{"compound": "NiMnSc2O6", "space_group": "P21/c", "method": "r2SCAN+U", "u_rms(Sc) along a at 298 K [angstrom]": 0.068, "root-mean-square displacement of scandium atoms along b at 298 K [angstrom]": 0.060, "rms displacement of Sc along c at 298 K [angstrom]": 0.078, "u_rms(O) along a at 298 K [angstrom]": 0.073, "root-mean-square displacement of oxygen atoms along b at 298 K [angstrom]": 0.070, "rms displacement of O along c at 298 K [angstrom]": 0.080}
{"compound": "double perovskite Ba2ScTaO6", "space_group": "Fm-3m", "method": "DFT (r2SCAN)", "average on-site IFC (Ba) [N/m]": 109, "average on-site IFC (Sc) [N/m]": 235, "average on-site IFC (Ta) [N/m]": 468, "average on-site IFC (O) [N/m]": 172}
{"compound": "Na2PtH6", "space_group": "Fm-3m", "method": "DFT (r2SCAN)", "vibrational free energy at 50 K [meV per atom]": 151, "vibrational free energy at 100 K [meV per atom]": 149, "vibrational free energy at 200 K [meV per atom]": 140, "vibrational free energy at 298 K [meV per atom]": 126, "vibrational free energy at 600 K [meV per atom]": 58, "vibrational free energy at 1000 K [meV per atom]": -74}
{"compound": "BaGe₂P₂", "space_group": "P4₂mc", "system": "conduction electrons", "method": "HSE06+SOC", "Seebeck coefficient at 900 K and a carrier concentration of 1e+18 cm⁻³ [uV/K]": -644, "Seebeck coefficient at 900 K and a carrier concentration of 1e+19 cm⁻³ [uV/K]": -448, "Seebeck coefficient at 900 K and a carrier concentration of 1e+20 cm⁻³ [uV/K]": -255, "Seebeck coefficient at 900 K and a carrier concentration of 1e+21 cm⁻³ [uV/K]": -87}
{"compound": "La₂OS₂", "space_group": "P2₁/c", "method": "DFT (r2SCAN)", "vibrational free energy at 50 K [meV per atom]": 37, "vibrational free energy at 100 K [meV per atom]": 33, "vibrational free energy at 200 K [meV per atom]": 17, "vibrational free energy at 298 K [meV per atom]": -10, "vibrational free energy at 600 K [meV per atom]": -134, "vibrational free energy at 1000 K [meV per atom]": -357}
{"compound": "Cs₄RuO₄", "space_group": "C2/m", "system": "at a temperature of 300 K", "method": "r2SCAN+rVV10", "size of cubic forces relative to harmonic forces in per cent for classical thermal motion": 25, "4ph percentage of the scattering rate of heat-carrying modes": 19, "coherences' conductivity κ_C as a percentage of total lattice thermal conductivity": 17}
{"compound": "K₂ZnP₄O₁₂", "space_group": "Cc", "method": "DFT (r2SCAN)", "α_e": 3.73, "stabilisation energy of the electron polaron [meV]": 180, "m*_pol (electron) [mₑ]": 1.2, "hole Fröhlich parameter α_h": 11.3, "effective LO phonon energy ħω_LO [meV]": 46}
{"compound": "chalcopyrite magnesium germanium arsenide", "method": "DFT (r2SCAN)", "Frohlich mass (hole) [mₑ]": 0.28, "electron Fröhlich mass [mₑ]": 0.11}